| Compound | Symmetry | Case | Method | Remark | E_form [eV per atom] | experimental value |
|---|---|---|---|---|---|---|
| intermetallic RhCo₆Ni₅ | #156 | - | DFT (LDA) | doubtful: it includes the strain energy of another functional's geometry | 0.10 | - |
| MgCu₇S₆Se₂ | #156 | - | DFT (LDA) | doubtful: it includes the strain energy of another functional's geometry | -0.38 | - |
| tantalum niobium carbide (TaNb₃C₃) | #160 | - | DFT-PBEsol | doubtful: it includes the strain energy of another functional's geometry | -0.64 | - |
| silver copper oxide (AgCu₇O₄) | #10 | - | DFT-PBEsol | - | -0.38 | - |
| Cs₄PCl | #187 | - | optB86b-vdW | doubtful: it includes the strain energy of another functional's geometry | -0.87 | - |
| Cr₂AlB₂ MAB phase | - | - | DFT-PBEsol | - | -0.51 | - |
| ordered In₀.₅Al₀.₅As₀.₂₅Sb₀.₇₅ | #25 | - | DFT-PBEsol | - | -0.12 | - |
| strontium lanthanum gold silicide (SrLaAuSi₃) | #38 | - | DFT-PBE | doubtful: it includes the strain energy of another functional's geometry | -0.66 | - |
| intermetallic NaIn | #227 | - | SevenNet-l3i5 (machine-learned potential) | - | -0.17 | - |
| intermetallic FePtPdNi | #47 | - | DFT (r2SCAN) | doubtful: it includes the strain energy of another functional's geometry | -0.21 | - |
| barium titanium niobium oxide (Ba₂TiNbO₆) | #164 | - | DFT (LDA) | doubtful: it includes the strain energy of another functional's geometry | -3.30 | - |
| barium zinc molybdenum oxide (Ba₂ZnMoO₆) | #225 | - | DFT-PBE | - | -2.37 | - |
| L12 NiPt₃ | - | - | MACE-MPA-0 (machine-learned potential) | - | -0.06 | - |
| Rb4PF | P-6m2 | - | PET-MAD-S 1.6 (machine-learned potential) | - | -0.96 | - |
| TaAsCl | #164 | - | DFT (LDA) | doubtful: it includes the strain energy of another functional's geometry | -0.58 | - |
| In₄NPAs₂ | #1 | P1-ordered, unlike-pair fraction 50% | AM05 | - | -0.08 | - |
| Pb₂CrSe₂Te | #156 | - | MACE-MPA-0 (machine-learned potential) | doubtful: it relaxed to a cell whose proportions differ from the given one's by over 8% | -0.36 | - |
| zirconium tantalum niobium nitride (ZrTa₂NbN₄) | #65 | - | SevenNet-l3i5 (machine-learned potential) | - | -1.10 | - |
| intermetallic GdSn₃ | #123 | - | DFT (r2SCAN) | - | -0.42 | GdSn3 (AuCu3 type, Pm-3m): formation enthalpy -49.65 kcal/mol |
| calcium titanium iron oxide (Ca₂TiFeO₆) | #123 | - | DFT-PBEsol | - | -2.62 | - |
| Sr2HfZrO6 | Fm-3m | - | MACE-MPA-0 (machine-learned potential) | - | -3.44 | - |
| ZrNiGe₂Si₂ | #22 | - | DFT (LDA) | doubtful: it includes the strain energy of another functional's geometry | -0.16 | - |
| intermetallic Au₄AgPdSn₆ | #156 | - | DFT-PBE | doubtful: it includes the strain energy of another functional's geometry | -0.14 | - |
| ordered Mg₀.₂₅Cd₀.₅Zn₀.₂₅S | #156 | P3m1-ordered, unlike-pair fraction 30% | DFT-PBEsol | - | -0.86 | - |